Calculated properties

## alpha-quartz silica, Ge$_{Si}$–O$_{i}$ pair, charge -1, spin 1/2, about C1 symmetry, nucleus: O with 1 Si at 1.79 Å, 1 Ge at 1.81 Å and 1 O at 2.04 Å, part of the defect, 2.04 Å from the atom with the most spin
r2SCAN on HSE06 geometries results
eQV_zz/h at the ¹⁷O nucleus: 7.04 MHz
atomic spin population (Voronoi partitioning): 0.474 electrons

## monoclinic hafnium oxide (P2$_1$/c), W$_{i}$, charge -3, spin 1/2, about C1 symmetry, nucleus: O with 4 Hf at 2.11 to 2.26 Å, 3.64 Å from the atom with the most spin
r2SCAN on HSE06 geometries results
remark: this charge is never the stable one
eQV_zz/h at the ¹⁷O nucleus: -0.99 MHz
atomic spin population (Voronoi partitioning): 0.043 electrons